Calculated properties

Q: What does PBEsol give for Cu at the Σ5 (310)[001] symmetric tilt grain boundary in bcc Mo (1.27 solute atoms per nm²) (remark: the same calculation in r2SCAN missed its lab check)?
A: The strongest-binding-site segregation energy, relative to the most stable site in bulk Mo (negative if bound) is -0.49 eV.